{"compound": "Ia-3 In2O3 with 4.8×10²⁰ I atoms/cm³ occupying 1.04% of the O positions", "system": "periodic array of neutral dopants, at the undoped r2SCAN lattice, no spin-orbit coupling", "method": "r2SCAN", "remark": "not checked against measurements", "Fermi level above the conduction band edge [eV]": 0.841}
{"compound": "InN (space group P63mc) with 1.39% S occupancy of the N sites (4.5×10²⁰ S atoms per cm³)", "system": "periodic array of neutral dopants, at the undoped r2SCAN lattice, no spin-orbit coupling", "method": "r2SCAN", "remark": "not checked against measurements", "Fermi level above the conduction band edge (undoped host with as many electrons in rigid bands) [eV]": 1.253, "density of states at the Fermi level (undoped host with as many electrons in rigid bands) [per eV per cm³]": 1.1e+21}
{"compound": "GaSb (F-43m) with Si on 6.25% of the Ga sites (1.1×10²¹ cm⁻³)", "system": "periodic array of neutral dopants, at the undoped r2SCAN+rVV10 lattice, no spin-orbit coupling", "method": "r2SCAN", "remark": "not checked against measurements; the sampled k-points may miss some valleys", "Fermi level above the conduction band edge (undoped host with as many electrons in jellium) [eV]": 0.645}
{"compound": "Si3Ge (space group P-4m2) in which Sb replaces 1.04% of the Si atoms (3.8×10²⁰ cm⁻³)", "system": "ordered alloy, periodic array of neutral dopants, site beside 2 Si and 2 Ge, at the undoped r2SCAN lattice, site symmetry mm2, no spin-orbit coupling", "method": "LAK on r²SCAN geometries", "remark": "not checked against measurements; another form is close in energy, and other methods may prefer it; the sampled k-points may miss some valleys", "Fermi level above the conduction band edge [eV]": 0.267}